CaLaAgGa (F-43m, no. 216); r2SCAN; V/N: 26.1 Å3/atom